Simulation summary

crystal	space group	system	method	e²qQ for Os [mm/s]	V_zz(Os) [×10²¹ V/m²]	η_Q(Os)
Cs3OsF7	P4/mbm	189Os Mössbauer spectrum	r²SCAN	33.34	46.8	0.11
Na2GeOsO6	P1	189Os Mössbauer spectrum	r²SCAN	-15.05	-21.1	0.41
NaHg2OsO4	I-4m2	189Os Mössbauer spectrum	r2SCAN+rVV10	14.98	21.0	0.00
PbCoOsO6	P312	189Os nuclear gamma resonance (NGR) spectrum	r²SCAN	-10.16	-14.3	0.00
AgOsCl2F6	Cmmm	189Os nuclear gamma resonance (NGR) spectrum	r2SCAN+rVV10	5.23	7.35	0.93
V6ReOs	P4/mmm	189Os nuclear gamma resonance (NGR) spectrum	r²SCAN	0.28	0.40	0.00
KNaOsO4	I-4	189Os nuclear gamma resonance (NGR) spectrum	r²SCAN	19.13	26.9	0.00
ThOsH6	R-3m	189Os nuclear gamma resonance (NGR) spectrum	r²SCAN	-1.78	-2.50	0.00
KOs(PO4)2	R-3	189Os nuclear gamma resonance (NGR) spectrum	r²SCAN	-3.22	-4.52	0.30
marcasite-type OsTe2	-	189Os nuclear gamma resonance (NGR) spectrum	r²SCAN	-7.62	-10.7	0.65
Y3OsO7	C222_1	189Os nuclear gamma resonance (NGR) spectrum	r²SCAN	15.57	21.9	0.52
Hf2OsH2	I4/mmm	189Os nuclear gamma resonance (NGR) spectrum	r²SCAN	-7.37	-10.3	0.00
CsOsF6	R-3m	189Os Mössbauer spectrum	r²SCAN	-1.45	-2.03	0.00
La2OsAgC	P4/mmm	189Os nuclear gamma resonance (NGR) spectrum	r²SCAN	-65.09	-91.4	0.00
Ba3Lu2OsO9	P-3m1	189Os nuclear gamma resonance (NGR) spectrum	r²SCAN	-2.53	-3.56	0.00
WOs3	P6_3/mmc	189Os nuclear gamma resonance (NGR) spectrum	r²SCAN	-5.95	-8.36	0.34
K2Cu2OsO6	R-3m	189Os nuclear gamma resonance (NGR) spectrum	r²SCAN	0.37	0.51	0.00
K3OsO4(OH)2	P2_1/m	189Os nuclear gamma resonance (NGR) spectrum	r²SCAN	-8.77	-12.3	0.64
Sr2ScOsO6	P21/c	189Os Mössbauer spectrum	r²SCAN	0.58	0.81	0.46
RbBa2Os3O12	R-3m	189Os nuclear gamma resonance (NGR) spectrum	r²SCAN	-12.53	-17.6	0.03
KY2OsO6	P2_1/c	189Os nuclear gamma resonance (NGR) spectrum	r²SCAN	-14.82	-20.8	0.50
OsBr6Cl	C2/c	189Os Mössbauer spectrum	r2SCAN+rVV10	14.22	20.0	0.12
Ac3Os2O10	C2/m	189Os nuclear gamma resonance (NGR) spectrum	r²SCAN	13.88	19.5	0.78
Pb2CdOsO6	P2_1/c	189Os nuclear gamma resonance (NGR) spectrum	r²SCAN	-2.45	-3.44	0.86
Ca2HgOsO6	R3	189Os Mössbauer spectrum	r²SCAN	-15.47	-21.7	0.70
Li5OsO5	C2/m	189Os nuclear gamma resonance (NGR) spectrum	r²SCAN	9.11	12.8	0.23
Li2Ac3OsO9	P-3m1	189Os nuclear gamma resonance (NGR) spectrum	r²SCAN	-1.46	-2.05	0.00
Ba6Os2ON6	R-3	189Os nuclear gamma resonance (NGR) spectrum	r²SCAN	26.93	37.8	0.09
SrOsO4	Pbcm	189Os nuclear gamma resonance (NGR) spectrum	r²SCAN	-31.57	-44.3	0.71
LaNb2Os2	I4/mmm	189Os nuclear gamma resonance (NGR) spectrum	r²SCAN	-17.39	-24.4	0.00
DyOsB2	Pnma	189Os nuclear gamma resonance (NGR) spectrum	r²SCAN	11.75	16.5	0.74
CsK2OsO4	I-4m2	189Os nuclear gamma resonance (NGR) spectrum	r²SCAN	46.08	64.7	0.39